## BaPPd (space group #187), neutral antisite palladium on the phosphorus sublattice (PdP), 24-atom supercell, referenced to the pure elements
DFT-HSE06 results
remark: doubtful: it includes the strain energy of another functional's geometry
formation energy E_f: 1.33 eV